First-principles data

We ran transition-state theory on r2SCAN+rVV10 (no better than guessing on published processes) on the initial uptake of MoCl5 after the inhibitor acetylacetone (enol) (100 Pa; a layer with a one-molecule gap in each cell wherever it stays) on pristine Mo(110) against hydroxylated m-ZrO$_2$($\bar{1}$11) carrying 4.5 μ-OH per nm² (at 10 Pa precursor) (remark: this method missed its lab check on sticking probabilities; first steps on ideal surfaces, not a film's selectivity; the limits are for a further step that takes 1 s or no time; this approach missed its lab check on selectivity; uptake on Mo(110) may be too high; uptake on ZrO2 may be too high) and found that its lower limit of log10 of the uptake rate on Mo(110) over that on ZrO2 (400 °C) is 0.0, its lower limit of log10 of the uptake rate on Mo(110) over that on ZrO2 (550 °C) is 0.0, its upper limit of log10 of the uptake rate on Mo(110) over that on ZrO2 (400 °C) is 4.0 and its upper limit of log10 of the uptake rate on Mo(110) over that on ZrO2 (550 °C) is 4.6.